First-principles data

According to DFT-PBE, a (101̄0) slab of tantalum tungsten nitride (TaW₂N₃) (No. 190) (4.3 Å thick) has an average DOS within approximately ±0.2 eV of the Fermi level of 0.523 states/eV per atom.
At the MACE-MPA-0+D3(BJ) (machine-learned potential) level, a substitutional Te impurity at the Br site (TeBr) in Al₂Se₂ClBr (No. 25) ((001) biaxial strain ε∥ = -1.2% (ordered-cell indexing), 1 of 4 sublattice sites) shows a substitution energy of 2.20 eV.
At the DFT-PBEsol level, a (110) slab of Sc-V-Al compound ScVAl₂ (No. 47) (9.1 Å thick) shows a specific surface energy of 1.57 J/m².
According to PET-OMat-S (machine-learned potential), a (001) slab of MnP-type NiSi (No. 62) (11.2 Å thick) has a specific surface energy of 1.81 J/m².
According to DFT-PBEsol, Ga4AlAs5 (Cm) has a me* of 0.06 m_0.
According to DFT (r2SCAN), a substitutional Mg impurity at the Sn site (MgSn) (site 5 of 6) in Sn₆Ge₃Si₅ (No. 1) (on 1 of 12 sublattice sites) has an average DOS within approximately ±0.4 eV of the Fermi level of 0.136 states/eV per atom.
At the revTPSS level, a neutral Sb antisite on the Te site (SbTe) in LaSbTe (No. 129) (24-atom host supercell, chemical potentials taken from the elemental phases) (remark: doubtful: it includes the strain energy of another functional's geometry) shows an E_f of 1.73 eV.
According to DFT-PBEsol, the (010) surface of CoCuSi2 (Pmn21) (10.3 Å film) has a work function of 4.78 eV.
According to MACE-MPA-0 (machine-learned potential), the (001) surface of Hf5CN4 (I4/m) (9.1 Å film) has a specific surface energy of 1.50 J/m².
At the DFT (r2SCAN) level, SnSiO₄ (No. 82) shows a formation energy from the elements of -2.21 eV/atom.
According to DFT-PBEsol, a (110) slab of yttrium indium nitride (YInN₂) (No. 123) (7.2 Å thick) has a work function of 3.83 eV.
According to PBE+D3, a freestanding sheet of tin zinc oxide (Sn₂ZnO₃) (No. 11) (1-layer slab) has a CBM depth below vacuum of 2.82 eV.
According to PET-OMat-S (machine-learned potential), MgSc₂Se₄ spinel has a formation energy from the elements of -1.57 eV/atom.
According to HSE06@PBE, a (001) slab of lithium platinum fluoride (Li₂PtF₆) (No. 136) (4.6 Å thick) has a computed E_gap of 4.67 eV.
At the DFT-PBEsol level, the (110) surface of zinc-blende GaP (F-43m) (3.8 Å film) shows a computed E_gap of 1.77 eV. As measured, GaP (F-43m) has a band gap of 2.25 eV (p-type).
At the DFT-PBE level, rutile CrO₂ shows an average DOS within approximately ±0.2 eV of the Fermi level of 0.241 states/eV per atom, a spin polarization near the Fermi level of 100 % and a largest local magnetic moment (spin contribution) of 2.108 μ_B.
At the DFT-PBE level, a (110) slab of Heusler Ru₂FeSi (6.3 Å thick) shows a specific surface energy of 2.18 J/m².
At the MACE-MPA-0 (machine-learned potential) level, a sheet of MgSn2GeO4 shows an ω_max(Γ) of the simulation cell of 525.0 cm⁻¹.
According to Tersoff (force field), a (112̄0) slab of CSi₃ (No. 160) (6.7 Å thick) has a specific surface energy of 1.24 J/m².
According to PET-MAD-S 1.6 (machine-learned potential), the (11-20) surface of In3AsSb2 (P3m1) (6.8 Å film) has a specific surface energy of 0.50 J/m².
According to DFT-PBEsol, a (110) slab of Ir-Pt-Co-Al compound IrPtCoAl₃ (No. 99) (4.1 Å thick) has a work function of 4.87 eV.
At the DFT (LDA) level, a (100) slab of tetragonal rutile VO₂ (6.8 Å thick) (remark: doubtful) shows a work function of 5.64 eV. When VO2 (P21/c) is measured, the work function is 4.81 eV.
According to LAK, zinc-blende SnC has a computed E_gap of 1.20 eV.
According to DFT-PBE, a (110) slab of Au-In compound AuIn (No. 123) (5.3 Å thick) has a specific surface energy of 0.36 J/m².
According to DFT (r2SCAN), Hf₂CSi (No. 26) has a formation energy from the elements of -0.42 eV/atom.
At the DFT-PBE level, a (112̄0) slab of lanthanum scandium germanide (La₃ScGe₃) (No. 187) (11.7 Å thick) shows a mean nearest-neighbour (NN) spacing of 2.889 Å, a vertical distance between the film's topmost and bottommost nuclei of 9.851 Å and a separation of the closest pair of atoms of 2.656 Å.
At the DFT (r2SCAN) level, a neutral N vacancy (VN) (site 5 of 5) in yttrium scandium indium nitride (YSc₂In₂N₅) (No. 160) (periodic cell with 30 atoms) shows a computed maximum gap around the Fermi energy of 1.040 eV and a computed energy gap between occupied and unoccupied states of 0.000 eV.
According to SevenNet-l3i5 (machine-learned potential), MgZnCdO3 (Cm) has a Voigt–Reuss–Hill shear modulus of 31.74 GPa, an aggregate Young's modulus Y (VRH) of 86.95 GPa, an ω_max(Γ) of the simulation cell of 555.8 cm⁻¹, a ΔE_mix vs. P3m1 MgZn₂O₃ and P3m1 MgCd₂O₃ of 1.218 meV per atom, a ν_VRH of 0.369 and a longitudinal sound speed in the polycrystalline material of 5.529 km/s.
According to SevenNet-0 (machine-learned potential), a (001) slab of magnesium zinc oxide (Mg₂ZnO₃) (No. 71) (9.1 Å thick) has a specific surface energy of 1.99 J/m².
At the DFT-PBE level, a (001) film of Pd (about 10 Å thick, with Au for the outermost Pd) shows a work function of 4.97 eV.
According to EAM (force field), a (001) slab of Ni-Al compound NiAl (No. 198) (6.9 Å thick) has a specific surface energy of 1.82 J/m².
According to DFT-PBEsol, a freestanding sheet of hafnium zirconium sulfide (HfZr₃S₁₂) has an ionization potential (IP) of 5.93 eV.